Simulation summary

* antiperovskite Li3SH: SCAN+rVV10 E_form -1.1 eV per atom
* BaPdInAl (R3m): PET-OMat-S (machine-learned potential) incompressibility 44 GPa
* Cu2CdSiSSe3 (Cm), -1.6% uniaxial strain along [100]: PBE0 atomic volume 22 Å³/atom
* TiIrCoAl (F-43m): hybrid DFT (HSE06) elastic constant C44 143.8 GPa, maximum site-projected spin moment 1.610 Bohr magnetons, Poisson's ratio (Voigt–Reuss–Hill average) 0.263, speed of sound (longitudinal, polycrystalline) 5.917 km s⁻¹, transverse wave speed cT in a polycrystalline solid 3.354 km s⁻¹, θD from the mean sound velocity 465.8 K
* ZrTiNb2N4 (Pmm2): DFT-PBEsol (remark: without LO-TO splitting) highest Γ-point phonon frequency 688 cm^-1
* Sr2Mg2SiGe (P4mm), -2.25% strain along the [110] axis, no transverse cell relaxation: hybrid DFT (HSE06) frequency of the lowest Γ-point optical mode (negative values denote imaginary frequencies) 95.41 cm^-1
* Nb4Rh4Sn3Sb (P-43m), +0.5% biaxial strain parallel to (111): PET-OMat-S (machine-learned potential) atomic volume 20 Å³/atom
* HfScB4 (P6/mmm): hybrid DFT (HSE06) frequency of the lowest Γ-point optical mode (negative values denote imaginary frequencies) 225.5 cm^-1
* Cu2Ga2STe3 (C2), -1% biaxial strain parallel to (001): PET-MAD-S 1.6 (machine-learned potential) frequency of the lowest Γ-point optical mode (negative values denote imaginary frequencies) 58.75 cm^-1
* Ga2BrCl (Amm2): DFT (LDA) (remark: doubtful: it relaxed to a cell whose proportions differ from the given one's by over 8%) atomic volume 26 Å³/atom
* RbNaH2 (Amm2): DFT (r2SCAN) atomic volume 21 Å³/atom
* Co2AuCu (P4/mmm): r2SCAN+SOC net magnetization 0.9 Bohr magnetons per atom